Computed values

According to HSE06+D3(BJ), monoclinic Pt2VS4Te2 (No. 12) has a largest spin moment on one atom of 1.779 μB.
At the r2SCAN+rVV10 level, TlFeBr3 (Pnma) shows a largest spin moment on one atom of 3.603 μB.
According to r2SCAN+rVV10, trigonal NiMnCl6 (No. 162) has a largest spin moment on one atom of 2.943 μB.
According to GGA-PBEsol, Ca2FeSbO6 (P21/c) (remark: not the ground state) has a largest spin moment on one atom of 3.892 μB.